Formula	Symmetry	Method	Remark	Energy of formation [eV per atom]
ScRuCo$_{2}$C	P4/mmm, No. 123	optB88-vdW	-	-0.35
Al$_{2}$Ge	P6$_{3}$/mmc, No. 194	SCAN+rVV10	-	0.19
Ba2Bi2O7	Imma	r2SCAN+D3(BJ)	-	-1.88
GaAg$_{3}$	Pm$\bar{3}$m, No. 221	HSE06	-	0.00
Sc3Zn2Sn	P4/mmm	PBEsol	-	-0.47
BaSr$_{3}$SiGe$_{3}$	Pmm2, No. 25	vdW-DF-cx	-	-0.72
Ga5P3As2	I-4m2	r2SCAN	-	-0.49
Hf$_{5}$BN$_{4}$	I4/m, No. 87	PET-OMAD-S (machine-learned potential)	-	-1.72
Rb$_{2}$NaIrCl$_{6}$	Fm$\bar{3}$m, No. 225	MACE-MPA-0+D3(BJ) (machine-learned potential)	-	-1.57
CdAlSiN3	P21	PET-MAD-S 1.6 (machine-learned potential)	-	-1.05
MgBeZn$_{2}$Se$_{4}$	R3m, No. 160	r2SCAN	-	-0.97
MoIrPt	I4mm, No. 107	vdW-DF-cx	doubtful: it includes the strain energy of another functional's geometry	-0.28
La4Pt4Bi3Sb	Imm2	MACE-MPA-0 (machine-learned potential)	-	-1.00
CaCd$_{4}$Zn$_{2}$	I4/mmm, No. 139	MACE-MPA-0 (machine-learned potential)	-	-0.13
SrZnSb	P6$_{3}$/mmc, No. 194	HSE06	doubtful: it includes the strain energy of another functional's geometry	-0.63
AgInSSe	Cc	HSE06	-	-0.56